Computed values

r2SCAN + T-matrix and Boltzmann transport gives a tellurium substitutional on carbon in 4H-SiC (4H polytype, quasi-cubic (k) C site, neutral, 1e20 defects/cm³, averaged over directions) (remark: this method missed its lab check) a lattice thermal conductivity at 300 K (with only the defect's mass change) of 152 W/(m K) and a lattice thermal conductivity at 300 K (with only the defect's force-constant change) of 258 W/(m K).